Simulation summary

Calculations on Bi substituting for Te (site 1 of 3) in a sheet of MoWSeTe3 (1 out of 18) with DFT-HSE06 (remark: doubtful: it includes the strain energy of another functional's geometry) yield a ΔE_sub of 1.8 eV. Calculations on Sb substituting for Te (site 2 of 2) in Pt3SSe3Te2 (Cm) (1 in 12) with r2SCAN+D3(BJ) yield a ΔE_sub of -0.1 eV. With DFT-r2SCAN, we obtain for Ti substituting for vanadium in VS (P-6m2) (1 out of 18) a ΔE_sub of -1.1 eV. With DFT-PBEsol, we obtain for Cd substituting for As in Cu3AsS4 (P-43m) (1 in 4) a ΔE_sub of -0.6 eV.